{"compound": "hcp Ag", "system": "+1.5% biaxial strain in (0001), no Poisson relaxation", "method": "PET-OMat-S (machine-learned potential)", "lowest ω_opt(Γ) (< 0 if imaginary) [cm-1]": 69.13}
{"compound": "2H-AgAlO2", "system": "+4.5% biaxial strain in (0001), no Poisson relaxation", "experiment": "unstrained AgAlO2 (orthorhombic β, Pna21): band gap = 2.95 eV", "method": "GW (G0W0@PBEsol)", "computed VBM–CBM gap [eV]": 2.70}
{"compound": "ZrHfO4", "space_group": "P-4m2", "system": "+2% biaxial strain in the (001) plane, other dimensions held", "method": "r2SCAN+rVV10", "computed VBM–CBM gap [eV]": 4.43}
{"compound": "InGaPAs", "space_group": "P3m1", "system": "-3% uniaxial strain along [0001]", "method": "DFT (LDA)", "average volume per atom [Å³ per atom]": 23.1}
{"compound": "GeSc4Te7", "space_group": "P-3m1", "method": "DFT-r2SCAN", "computed minimum vertical band gap [eV]": 1.181}
{"compound": "monoclinic In4GaSb5", "space_group": "Cm", "experiment": "Ga0.2In0.8Sb (alloy, F-43m): band gap = 0.23 eV (polycrystal, 300 K, electrical and optical)", "method": "DFT-PBE", "computed VBM–CBM gap [eV]": 0.00}
{"compound": "tetragonal InBa2NbO6", "space_group": "P4/mmm", "method": "DFT-r2SCAN", "length of lattice vector a [Å]": 4.143, "unit-cell edge length c [Å]": 8.433, "theoretical density [g/cm^3]": 6.635, "mean nearest-neighbour distance [Å]": 2.184, "min. Ba–1NN distance [Å]": 2.850, "longest Ba–neighbour distance in the first coordination sphere [Å]": 3.065}
{"compound": "BiSbSe3", "system": "sheet", "method": "DFT (LDA)", "computed minimum vertical band gap [eV]": 1.122}
{"compound": "orthorhombic GeZrO3", "space_group": "Amm2", "system": "P = 1.5 GPa", "method": "MACE-MPA-0 (machine-learned potential)", "average volume per atom [Å³ per atom]": 14.6}
{"compound": "trigonal HgZnNCl", "space_group": "P3m1", "method": "PBE+D3(BJ)", "remark": "without LO-TO splitting", "highest optical phonon frequency at Γ [cm-1]": 562}
{"compound": "hexagonal K6ZnS4", "space_group": "P6_3mc", "system": "under uniaxial strain of +1.5% in the [11-20] direction", "method": "DFT-PBE", "E_strain [meV atom⁻¹]": 0.672, "σ_uniaxial (tensile > 0) [GPa]": 0.475}
{"compound": "orthorhombic KLaCrO4", "space_group": "Cmmm", "system": "magnetic ordering: ferromagnetic", "method": "DFT-PBE", "ΔHf [eV/atom]": -2.39}
{"compound": "monoclinic Cd2Si2As3I3", "space_group": "Cm", "method": "rev-vdW-DF2", "length of lattice vector a [Å]": 20.96, "cell parameter along the b axis [Å]": 3.832, "unit-cell edge length c [Å]": 6.800, "theoretical density [g/cm^3]": 5.482, "mean nearest-neighbour distance [Å]": 2.683, "interaxial angle β in the conventional cell [degrees]": 100.5}
{"compound": "Sb4Ga2Se6Te3", "system": "isolated sheet, biaxially strained in plane by +1%", "method": "PBE+D3", "remark": "doubtful", "CBM depth below vacuum [eV]": 4.41}
{"compound": "CdZnS2", "space_group": "P3m1", "system": "+0.75% uniaxial strain along [1-100]", "method": "WC", "harmonic mean of the directional hole effective masses [m_0]": 0.374}
{"compound": "monoclinic HfGe2Si3N8", "space_group": "Pm", "system": "-0.8% (100) biaxial strain", "method": "DFT-PBEsol", "average volume per atom [Å³ per atom]": 11.8}